We ran GGA-PBE on tetragonal HfWO₄ in P4/mmm and found that its cell volume per atom is 11 A^3/atom.